First-principles data

r2SCAN+D4 gives PtI2 in Pnma a mean atomic volume of 35.9 Å3/atom.
r2SCAN predicts that ThLa in P4/mmm has a crystal density of 9.11 g/cm3, a decomposition energy (negative if stable) of 65 meV atom⁻¹, a cohesion energy of 4.86 eV atom⁻¹ and a D(EF) of 1.57 per eV per atom.
r2SCAN gives Al2Bi2SrO7 in I4/mmm (remark: without LO-TO splitting) a highest optical phonon frequency at Γ of 708 cm^-1.
r2SCAN+rVV10 predicts that AgZr2P3O12 in R-3c has a formation energy from the elements of -2.77 eV atom⁻¹.